Computed values

DFT (r2SCAN) gives Ca3SbAs [R-3] a calculated Kane energy at the minimum direct band gap of 2.65 eV and a calculated absorption onset relative to the band gap of 0.16 eV.